Computed values

With r2SCAN, we obtain for 1T-PtSe2 in P-3m1 (+1.6% biaxial strain in the (0001) plane) a D(E) averaged from about 0.2 eV below to about 0.2 eV above EF of 0.203 states/eV per atom.

With PBE, we obtain for cubic gallium(III) antimonide (on the lattice of AlSb) an avg. NN distance rNN of 2.695 Å and a ⟨dNN⟩ (Ga site, 4-fold coordination) of 2.695 Å.

With r2SCAN, we obtain for a 2D slab of germanium(II) selenide (GeSe) (-1% uniaxial strain in its plane, at right angles to a shortest lattice vector) a calculated band gap of 0.99 eV.

Calculations on Ba8As4OH2 in I4/mmm (-0.5% uniaxial strain along [001]) with SevenNet-0 (machine-learned potential) yield a total energy per atom referenced to zero strain of 0.140 meV atom⁻¹ and a uniaxial tensile stress (negative in compression) of -0.273 GPa.

With PBEsol, we obtain for orthorhombic RuNi2Si6 in Immm, #71 a ρ of 5.246 g/cm^3, an avg. NN distance rNN of 2.348 Å, a unit-cell edge length a of 3.812 Å, a lattice parameter b of 5.540 Å, a unit-cell edge length c of 11.60 Å and a ⟨dNN⟩ (Ru site, 8-fold coordination) of 2.426 Å.

With MACE-MPA-0 (machine-learned potential), we obtain for monoclinic InGaAl2O6 in Cm, #8 (+1.5% biaxial strain in the (010) plane, other dimensions held) a total energy per atom referenced to zero strain of 5.558 meV atom⁻¹ and a direction-averaged in-plane stress σip (positive for tension) of 5.120 GPa.

Calculations on PbCdTe2 in R-3m (+2.4% uniaxial strain along [0001], other dimensions held) with LDA yield a D(E) averaged from about 0.2 eV below to about 0.2 eV above EF of 0.148 states/eV per atom, a total energy per atom referenced to zero strain of 3.862 meV atom⁻¹ and a uniaxial tensile stress (negative in compression) of 1.758 GPa.

With PBE, we obtain for chalcopyrite AgGaSe2 in I-42d (-3.6% biaxial strain in the (001) plane, other dimensions held) a calculated minimum direct energy gap of 0.372 eV. When unstrained AgGaSe2 (chalcopyrite, I-42d) is measured, the band gap is 1.8 eV (298 K).

With RPBE, we obtain for LuNbO4 in Pmc21 (remark: doubtful: it includes the strain energy of another functional's geometry) a formation energy per atom of -2.81 eV atom⁻¹.

Calculations on monoclinic NbW2Mo in P2/m, #10 (-1% biaxial strain in the (001) plane) with SevenNet-0 (machine-learned potential) yield a mean atomic volume of 16.5 Å³/atom.

Calculations on trigonal In2AlP2As in P3m1, #156 with PBE yield a unit-cell edge length a of 4.161 Å, a unit-cell edge length c of 10.18 Å, a ρ of 4.282 g/cm^3, an avg. NN distance rNN of 2.493 Å, a shortest Al–X distance (X in the first shell) of 2.374 Å and a distance from aluminum to the furthest atom in its first coordination sphere of 2.523 Å.

Calculations on tetragonal lithium indate (LiInO2) in P4/nmm, #129 (-1.5% biaxial strain in the (001) plane) with PBE+D3(BJ) yield a total energy per atom referenced to zero strain of 3.166 meV atom⁻¹ and a direction-averaged in-plane stress σip (positive for tension) of -2.710 GPa.

Calculations on rhombohedral ScGaMgO4 in R3m, #160 with PBEsol yield an effective mass of electrons of 0.41 mₑ.

With r2SCAN+D3(BJ), we obtain for tetragonal K2SrH2Cl2 in P4/mmm, #123 (at 4 GPa) a mean atomic volume of 23.9 Å³/atom.

With PBE, we obtain for tetragonal Ti5SiN8 in I-4, #82 (+1% uniaxial strain along [100]) (remark: doubtful) a hole effective mass (harmonic mean over directions) of 1.470 mₑ.

Calculations on trigonal ordered Ge0.25Si0.75 in P3m1, #156 (at 4 GPa) with SevenNet-l3i5 (machine-learned potential) yield a mean atomic volume of 20.3 Å³/atom.

Calculations on trigonal FeCoNi in P3m1, #156 with PBEsol yield a formation energy per atom of 0.04 eV atom⁻¹.

With SevenNet-0 (machine-learned potential), we obtain for rhombohedral Zn3InScO6 in R3m, #160 (remark: without LO-TO splitting) an ω_max(Γ) of 627 cm^-1.

With rev-vdW-DF2, we obtain for orthorhombic Al3PAsSb in Imm2, #44 (remark: without LO-TO splitting) an ω_max(Γ) of 397 cm^-1.

With PBE, we obtain for cubic Rb2CrF6 in Fm-3m, #225 (+3% biaxial strain in the (001) plane, other dimensions held) (remark: doubtful: the average over energy may be far from the value at the Fermi level itself, and can even change the other way) a D(E) averaged from about 0.2 eV below to about 0.2 eV above EF of 0.836 states/eV per atom.

With PET-MAD-S 1.6 (machine-learned potential), we obtain for rhombohedral TiRe3S4Te4 in R3m, #160 an arithmetic mean of the Voigt and Reuss shear moduli of 25.87 GPa, a Young's modulus (Voigt–Reuss–Hill average) of 68.03 GPa, an elastic stiffness constant C11 of 119.5 GPa, an elastic stiffness constant C12 of 58.53 GPa, an elastic stiffness constant C13 of 31.53 GPa and an elastic stiffness constant C33 of 85.38 GPa.

With HSE06@PBE, we obtain for monoclinic Ga7P4As3 in Cm, #8 a calculated band gap of 2.09 eV.

Calculations on sulvanite Cu3NbS4 in P-43m (+2% uniaxial strain along [001]) with MACE-MPA-0 (machine-learned potential) yield a minimum optical phonon frequency ω_min at the Γ point (imaginary modes negative) of 75.60 cm^-1.

With PBE+D3(BJ), we obtain for Janus SnSSe in P3m1, #156 (-1% biaxial strain in the (0001) plane) (remark: doubtful) a hole effective mass (harmonic mean over directions) of 0.456 mₑ.